Computed values

Q: What does PBEsol, on the structure from r2SCAN+rVV10 give for Ag2TeCl6 (space group P-31m)?
A: The ε∞ (PBEsol) is 6.95.